Computed values

Calculations on Hf-site Fe in monoclinic hafnium(IV) oxide in P2_1/c (charge +1, spin 5/2, about C1 symmetry, nucleus: O with 1 Fe at 2.21 Å and 2 Hf at 2.21 to 2.25 Å, 2.21 Å from the atom with the most spin) with r2SCAN on HSE06 geometries yield a quadrupolar coupling constant χ of oxygen-17 of -12.9 MHz and a Voronoi spin population of the atom of 0.874 electrons.
Calculations on O-site P in magnesium monoxide (MgO) in Fm-3m (charge +2, spin 1/2, about C2 symmetry, nucleus: O with 6 Mg at 2.07 to 2.14 Å, 3.24 Å from the atom with the most spin, mean of 2 alike) with r2SCAN on HSE06 geometries (remark: this charge is never the stable one) yield a quadrupolar coupling constant χ of oxygen-17 of 0.52 MHz and a Voronoi spin population of the atom of 0.015 electrons.
With r2SCAN on HSE06 geometries, we obtain for a missing Al atom in corundum (aluminum(III) oxide) (charge +3, spin 2, about C1 symmetry, nucleus: O with 3 Al at 1.84 to 1.94 Å, 2.73 Å from the atom with the most spin) (remark: a lower, rearranged state exists; the state is in doubt; the ground state is unsure) a quadrupolar coupling constant χ of oxygen-17 of -9.39 MHz and a Voronoi spin population of the atom of 0.631 electrons.
With r2SCAN on HSE06 geometries, we obtain for the N–C complex (N_O–C_Si) in low quartz (silicon(IV) oxide) (charge 0, spin 1/2, about C1 symmetry, nucleus: O with 2 Si at 1.62 Å, 2.71 Å from the atom with the most spin) a quadrupolar coupling constant χ of oxygen-17 of -5.48 MHz and a Voronoi spin population of the atom of 0.005 electrons.
Calculations on the O–Sn complex (O_i–Sn_Ga) in indium gallium zinc oxide (InGaZnO4) in P2/m (Ga and Zn ordered in rows, charge 0, spin 1/2, about C1 symmetry, nucleus: O with 2 Zn at 1.98 Å, 1 O at 2.14 Å, 1 Ga at 2.21 Å and 1 Sn at 2.21 Å, part of the defect, 2.14 Å from the atom with the most spin) with r2SCAN on HSE06 geometries (remark: this charge is never the stable one) yield a quadrupolar coupling constant χ of oxygen-17 of -5.35 MHz and a Voronoi spin population of the atom of 0.378 electrons.
Calculations on Al on Si's site next to a vacancy of N in Si2N2O in Cmc21 (charge +1, spin 1/2, about C1 symmetry, nucleus: O with 2 Si at 1.59 to 1.66 Å, 1.59 Å from the atom with the most spin) with r2SCAN on HSE06 geometries (remark: this charge is never the stable one; not fully relaxed) yield a quadrupolar coupling constant χ of oxygen-17 of -5.39 MHz and a Voronoi spin population of the atom of 0.044 electrons.
Calculations on Zr-site Cu in monoclinic zirconium(IV) oxide (charge +2, spin 3/2, about C1 symmetry, nucleus: O with 3 Zr at 2.08 to 2.16 Å, 6.09 Å from the atom with the most spin) with r2SCAN on HSE06 geometries (remark: a lower, rearranged state exists; the ground state is unsure) yield a quadrupolar coupling constant χ of oxygen-17 of -1.55 MHz and a Voronoi spin population of the atom of 0.069 electrons.
Calculations on the vacancy–N complex (V_O–N_O) in hafnon (hafnium(IV) silicate) (charge +2, spin 1/2, about Cs symmetry, nucleus: O with 1 Si at 1.63 Å and 2 Hf at 2.13 to 2.28 Å, 2.9 Å from the atom with the most spin, mean of 2 alike) with r2SCAN on HSE06 geometries yield a quadrupolar coupling constant χ of oxygen-17 of -2.95 MHz and a Voronoi spin population of the atom of 0.012 electrons.
With r2SCAN on HSE06 geometries, we obtain for Zn-site Ru in wurtzite zinc monoxide in P6_3mc (charge +3, spin 1/2, about Cs symmetry, nucleus: O with 4 Zn at 1.93 to 1.99 Å, 3.95 Å from the atom with the most spin, mean of 2 alike) a quadrupolar coupling constant χ of oxygen-17 of 0.41 MHz and a Voronoi spin population of the atom of 0.009 electrons.